First-principles data

| formula | symmetry | theory | resistivity at 300 K (a) [μΩ cm] | resistivity at 300 K (c) [μΩ cm] |
|---|---|---|---|---|
| AuPtPdHf | I-4m2, no. 119 | PBEsol + SOC | 11 | 6.5 |